1. dissociation of adsorbed HCOOH into adsorbed COOH and H on Mo(110) with 2.3 preadsorbed Cp ligands per nm², lateral cell area: 1.75 nm²: optB88-vdW//rev-vdW-DF2 (remark: the same calculation in rev-vdW-DF2 missed its lab check on clean surfaces' barriers; the clean surface's cell may differ in width) difference in gas-referenced transition-state energy between the covered and clean surfaces (covered − clean) -0.07 eV
2. surface reaction N$_{2}$H$_{4}$* → NH$_{2}$NH* + H* on the (111) face of iridium at an initial methylcyclopentadienyl (MeCp) coverage of 1.9 nm⁻², lateral cell area: 1.61 nm²: rev-vdW-DF2 (remark: this method missed its lab check on clean surfaces' barriers; the clean surface's cell may differ in width) difference in gas-referenced transition-state energy between the covered and clean surfaces (covered − clean) 0.53 eV
3. the reaction HI* → H* + I* on Ru(0001) precovered with 5.9 I per nm², 1.02 nm² cell: rev-vdW-DF2 (remark: this method missed its lab check on clean surfaces' barriers; the clean surface's value is doubtful; the saddle is mainly another motion than the bond's breaking) difference in gas-referenced transition-state energy between the covered and clean surfaces (covered − clean) 0.23 eV
4. reaction SiH2I2* → SiHI2* + H* on Si-terminated CoSi2(111) precovered with 4.0 (Cp) per nm², lateral cell area: 1.49 nm²: RPBE//rev-vdW-DF2 (remark: the clean surface's cell may differ in width; the clean surface's value is doubtful) difference in gas-referenced transition-state energy between the covered and clean surfaces (covered − clean) 1.54 eV